Calculated properties

single gas-phase pair of neutral In and Te atoms, lowest-energy state found, with respect to the isolated atoms
functional: scalar-relativistic r²SCAN
remark: not checked against measurements
E_int at R = 0.8 Å: 725.2 eV
E_int at R = 0.9 Å: 463.5 eV
E_int at R = 1 Å: 293.9 eV
E_int at R = 1.1 Å: 186.7 eV
E_int at R = 1.2 Å: 119.6 eV
E_int at R = 1.3 Å: 77.46 eV

an isolated pair of neutral Hf and Pt atoms, lowest electronic state found, relative to the separate atoms
functional: scalar-relativistic Hartree-Fock
remark: not checked against measurements
E_int at R = 0.45 Å: 7428.0 eV
E_int at R = 0.5 Å: 5222.8 eV
E_int at R = 0.6 Å: 2635.4 eV
E_int at R = 0.7 Å: 1431.0 eV
E_int at R = 0.8 Å: 813.1 eV
E_int at R = 0.9 Å: 475.1 eV

single gas-phase pair of neutral Co and I atoms, lowest-energy state found, with respect to the isolated atoms
functional: scalar-relativistic PBE0
remark: not checked against measurements
E_int at R = 0.7 Å: 665.3 eV
E_int at R = 0.8 Å: 409.8 eV
E_int at R = 0.9 Å: 255.7 eV
E_int at R = 1 Å: 157.5 eV
E_int at R = 1.1 Å: 98.37 eV
E_int at R = 1.2 Å: 63.67 eV

an isolated pair of neutral Zn and Os atoms, lowest electronic state found, relative to the separate atoms
functional: scalar-relativistic PBE0
remark: not checked against measurements
E_int at R = 0.8 Å: 446.2 eV
E_int at R = 0.9 Å: 267.1 eV

single gas-phase pair of neutral Li and Y atoms, lowest-energy state found, with respect to the isolated atoms
functional: scalar-relativistic LDA
remark: not checked against measurements
E_int at R = 0.35 Å: 749.1 eV
E_int at R = 0.4 Å: 544.5 eV
E_int at R = 0.45 Å: 400.2 eV
E_int at R = 0.5 Å: 298.6 eV
E_int at R = 0.6 Å: 174.9 eV
E_int at R = 0.7 Å: 109.2 eV

single gas-phase pair of neutral Li and Fe atoms, lowest-energy state found, with respect to the isolated atoms
functional: scalar-relativistic PBE0
remark: not checked against measurements
E_int at R = 0.07 Å: 9739.0 eV
E_int at R = 0.1 Å: 5734.1 eV
E_int at R = 0.125 Å: 4027.3 eV
E_int at R = 0.15 Å: 2968.4 eV
E_int at R = 0.2 Å: 1744.2 eV
E_int at R = 0.25 Å: 1085.7 eV

single gas-phase pair of neutral Ca and Rb atoms, lowest-energy state found, with respect to the isolated atoms
functional: scalar-relativistic PBE0
remark: not checked against measurements
E_int at R = 1.2 Å: 69.77 eV
E_int at R = 1.3 Å: 49.55 eV
E_int at R = 1.4 Å: 35.73 eV
E_int at R = 1.5 Å: 25.94 eV
E_int at R = 1.6 Å: 18.98 eV
E_int at R = 1.8 Å: 10.49 eV

single gas-phase pair of neutral As and Kr atoms, lowest-energy state found, with respect to the isolated atoms
functional: scalar-relativistic PBE0
remark: not checked against measurements
E_int at R = 2.2 Å: 2.347 eV
E_int at R = 2.4 Å: 1.758 eV
E_int at R = 2.6 Å: 1.011 eV
E_int at R = 2.8 Å: 0.549 eV
E_int at R = 3 Å: 0.292 eV
E_int at R = 3.25 Å: 0.127 eV

single gas-phase pair of neutral Rb and Sr atoms, lowest-energy state found, with respect to the isolated atoms
functional: scalar-relativistic r²SCAN
remark: not checked against measurements
E_int at R = 0.3 Å: 8915.0 eV
E_int at R = 0.35 Å: 5984.6 eV
E_int at R = 0.4 Å: 4159.7 eV
E_int at R = 0.45 Å: 3022.2 eV
E_int at R = 0.5 Å: 2232.6 eV
E_int at R = 0.6 Å: 1200.8 eV

single gas-phase pair of neutral H and Li atoms, lowest-energy state found, with respect to the isolated atoms
functional: scalar-relativistic CCSD(T)
remark: not checked against measurements
E_int at R = 1.1 Å: -1.004 eV
E_int at R = 1.2 Å: -1.687 eV

single gas-phase pair of neutral Kr and Re atoms, lowest-energy state found, with respect to the isolated atoms
functional: scalar-relativistic MP2
remark: not checked against measurements; lacks spin-orbit coupling, which matters here
E_int at R = 1.1 Å: 143.8 eV
E_int at R = 1.2 Å: 93.42 eV
E_int at R = 1.3 Å: 61.77 eV
E_int at R = 1.4 Å: 41.39 eV
E_int at R = 1.5 Å: 27.73 eV
E_int at R = 1.6 Å: 18.77 eV

single gas-phase pair of neutral Ni and Hg atoms, lowest-energy state found, with respect to the isolated atoms
functional: scalar-relativistic Hartree-Fock
remark: not checked against measurements
E_int at R = 0.35 Å: 7899.1 eV
E_int at R = 0.4 Å: 5379.4 eV
E_int at R = 0.45 Å: 3794.9 eV
E_int at R = 0.5 Å: 2737.5 eV
E_int at R = 0.6 Å: 1450.5 eV
E_int at R = 0.7 Å: 799.3 eV

single gas-phase pair of neutral Ca and W atoms, lowest-energy state found, with respect to the isolated atoms
functional: scalar-relativistic Hartree-Fock
remark: not checked against measurements; lacks spin-orbit coupling, which matters here
E_int at R = 1.6 Å: 15.26 eV
E_int at R = 1.8 Å: 8.469 eV
E_int at R = 2 Å: 5.061 eV
E_int at R = 2.2 Å: 2.933 eV
E_int at R = 2.4 Å: 1.560 eV
E_int at R = 2.6 Å: 0.755 eV

single gas-phase pair of neutral Al and Zr atoms, lowest-energy state found, with respect to the isolated atoms
functional: scalar-relativistic LDA
remark: not checked against measurements
E_int at R = 1.8 Å: 1.787 eV
E_int at R = 2 Å: -0.624 eV
E_int at R = 2.2 Å: -1.752 eV
E_int at R = 2.4 Å: -2.472 eV

single gas-phase pair of neutral Ca and V atoms, lowest-energy state found, with respect to the isolated atoms
functional: scalar-relativistic CCSD(T)
remark: not checked against measurements; less sure, as one determinant describes the pair poorly
E_int at R = 1.6 Å: 6.643 eV
E_int at R = 1.8 Å: 3.245 eV
E_int at R = 2 Å: 1.782 eV
E_int at R = 2.2 Å: 1.085 eV

single gas-phase pair of neutral S and Pb atoms, lowest-energy state found, with respect to the isolated atoms
functional: scalar-relativistic LDA
remark: not checked against measurements
E_int at R = 0.7 Å: 637.8 eV
E_int at R = 0.8 Å: 385.6 eV
E_int at R = 0.9 Å: 238.2 eV